Calculated properties

crystal, space group, method, result
AgIn2AsTe2, I-4m2, PET-OMAD-S (machine-learned potential), Hill shear modulus 17.42 GPa; isotropic Young's modulus in the Voigt–Reuss–Hill (VRH) scheme 46.18 GPa; Poisson's ratio (Voigt–Reuss–Hill average) 0.325; polycrystalline P-wave velocity 3.384 km s⁻¹; transverse acoustic velocity vT in polycrystalline form 1.722 km s⁻¹; Debye temperature from elastic constants 182.0 K
CaFeNiSi2, I-4m2, PET-OMat-S (machine-learned potential), Hill shear modulus 73.99 GPa; isotropic Young's modulus in the Voigt–Reuss–Hill (VRH) scheme 181.0 GPa; elastic stiffness coefficient c11 203.7 GPa; elastic stiffness coefficient c12 55.19 GPa; elastic stiffness coefficient c13 71.88 GPa; elastic stiffness coefficient c33 175.7 GPa
Pd4Cu3In2, C2/m, MACE-MPA-0 (machine-learned potential), Hill shear modulus 38.20 GPa; isotropic Young's modulus in the Voigt–Reuss–Hill (VRH) scheme 103.9 GPa; Poisson's ratio (Voigt–Reuss–Hill average) 0.359; polycrystalline P-wave velocity 4.151 km s⁻¹; transverse acoustic velocity vT in polycrystalline form 1.944 km s⁻¹; Debye temperature from elastic constants 261.6 K
CaMg3C6, Pm, DFT-HSE06, Hill shear modulus 33.69 GPa; isotropic Young's modulus in the Voigt–Reuss–Hill (VRH) scheme 89.29 GPa; formation energy referenced to the Pnnm phases of Mg2C3 and Ca2C3 23.98 meV per atom; Poisson's ratio (Voigt–Reuss–Hill average) 0.325; polycrystalline P-wave velocity 7.598 km s⁻¹; transverse acoustic velocity vT in polycrystalline form 3.868 km s⁻¹
CoNi2, P-3m1, PET-OMat-S (machine-learned potential), Hill shear modulus 98.07 GPa; isotropic Young's modulus in the Voigt–Reuss–Hill (VRH) scheme 251.8 GPa; elastic stiffness coefficient c11 357.1 GPa; elastic stiffness coefficient c12 130.3 GPa; elastic stiffness coefficient c13 98.95 GPa; elastic stiffness coefficient c33 379.4 GPa
ordered ZrTe0.5Se1.5, Cm, MACE-MPA-0 (machine-learned potential), Hill shear modulus 28.04 GPa; isotropic Young's modulus in the Voigt–Reuss–Hill (VRH) scheme 73.30 GPa; highest Γ-point phonon frequency of the simulation cell 203.9 cm^-1; formation energy referenced to the C2/m phases of ZrTe2 and ZrSe2 42.04 meV per atom; Poisson's ratio (Voigt–Reuss–Hill average) 0.307; polycrystalline P-wave velocity 3.895 km s⁻¹
AgAu3Hg4SeS3, P1, PET-MAD-S 1.6 (machine-learned potential), Hill shear modulus 5.50 GPa; isotropic Young's modulus in the Voigt–Reuss–Hill (VRH) scheme 15.51 GPa; highest Γ-point phonon frequency of the simulation cell 334.2 cm^-1; formation energy referenced to the P-1 phases of AgAu3Hg4S4 and AgAu3Hg4Se4 1.407 meV per atom; Poisson's ratio (Voigt–Reuss–Hill average) 0.411; polycrystalline P-wave velocity 1.994 km s⁻¹
Nb3V2Ru3, Amm2, PET-OMat-S (machine-learned potential), Hill shear modulus 82.92 GPa; isotropic Young's modulus in the Voigt–Reuss–Hill (VRH) scheme 221.0 GPa; highest Γ-point phonon frequency of the simulation cell 262.8 cm^-1; formation energy referenced to the Cmmm phases of V5Ru3 and Nb5Ru3 32.02 meV per atom; Poisson's ratio (Voigt–Reuss–Hill average) 0.333; polycrystalline P-wave velocity 5.990 km s⁻¹